Calculated properties

Calculations on MnCo4 (space group I4/m) with DFT (PBEsol) (remark: doubtful) yield a ΔE_f of 0.04 eV/atom.
Calculations on Cr2CoC (space group Pnma) with DFT (PBEsol) yield a ΔE_f of -0.13 eV/atom.